Q: What does RPBE give for Mg at the Σ9 symmetric tilt GB in bcc Mo with boundary plane (221) and tilt axis [1-10] (1.12 solute atoms/nm²) (remark: the same calculation in r2SCAN missed its lab check)?
A: The most negative segregation energy among the sites, from the most stable site in bulk Mo (negative = attractive) is -0.91 eV.